Simulation summary

r²SCAN+U+rVV10 predicts that RbSrCo2Br8 (rubidium strontium cobalt bromide) (P-1, No. 2) has an effective mass of electrons of 24.00 m₀.

r2SCAN meta-GGA predicts that intermetallic BaMg4Au (Pmma, No. 51) has a mean Ba Bader volume of 33.1 Å^3, a mean Mg Bader volume of 18.3 Å^3 and a mean Au Bader volume of 57.1 Å^3.

r2SCAN meta-GGA gives CrTi3(PO4)6 (R3, No. 146) an effective hole mass parallel to the ab plane of 12 m₀ and a hole effective mass along the c axis of 5.4 m₀.

r2SCAN meta-GGA predicts that intermetallic Pd8Ga2Bi (C2/m, No. 12) has an imaginary part of the interband dielectric function at 0.5 eV of 67, an imaginary part of the interband dielectric function at 0.75 eV of 46, an imaginary part of the interband dielectric function at 1 eV of 33, an imaginary part of the interband dielectric function at 1.25 eV of 26, an imaginary part of the interband dielectric function at 1.5 eV of 22 and an imaginary part of the interband dielectric function at 2 eV of 17.

r2SCAN meta-GGA predicts that intermetallic MnAu3Zn5 (P6_3/mcm, No. 193) has a mean Mn Bader volume of 12.4 Å^3, a mean Au Bader volume of 21.6 Å^3 and a mean Zn Bader volume of 12.4 Å^3.

r²SCAN shifted to the HSE06 gap gives Ac2PtO4 (actinium platinum oxide) (Cmce, No. 64) a theoretical blueshift of the absorption onset from the bandgap of 0.55 eV, a direct absorption onset at α = 10 μm⁻¹ of 2.21 eV, an absorption coefficient at 589 nm from direct transitions of 0.30 per μm and an ideal PCE at 0.5 μm absorber thickness (direct transitions only) of 15.0 %.

r2SCAN meta-GGA gives LaAuZn2Ge (lanthanum gold zinc germanide) (I4mm, No. 107) an average interband ε₂ between 800 and 2500 nm of 20.

r2SCAN meta-GGA gives intermetallic MgAg12In3 (P4/mmm, No. 123) an unscreened Drude plasma energy of 7.57 eV, a lowest bare plasma energy over all polarisations of 7.16 eV, a quasi-static Q_LSPR (−ε1/ε2) at 633 nm of 3.0, an absorptance averaged over the solar spectrum in the opaque limit of 16 %, a light transmittance τv of a 10 nm layer of 41 % and a width of the hyperbolic frequency range of 0.00 eV.

r²SCAN+rVV10 predicts that C11H12Cl4CuN2 (C2/c, No. 15) has an avg. Bader charge (N) of -1.34 e, an avg. Bader charge (H) of 0.15 e, an avg. Bader charge (Cu) of 0.97 e, an avg. Bader charge (C) of 0.23 e and an avg. Bader charge (Cl) of -0.65 e.

r2SCAN meta-GGA gives Ni4CuSi (nickel copper silicide) (C2/m, No. 12) a mean atomic volume of 11 Å³ per atom.

r²SCAN+rVV10 gives Cs2RbK3H6 (C2/m) a valence-band hole effective mass at an angle of 24° to c of 0.63 m₀, a m*h,b of 1.5 m₀ and an effective mass of holes at an angle of 12° to [101] of 2.3 m₀.

r2SCAN meta-GGA gives Ca5Zn2 (C2/c) an elastic constant C11 of 35.2 GPa, an elastic constant C12 of 17.1 GPa, an elastic constant C13 of 19.5 GPa, an elastic constant C22 of 35.1 GPa, an elastic constant C23 of 21.2 GPa and an elastic constant C33 of 34.0 GPa.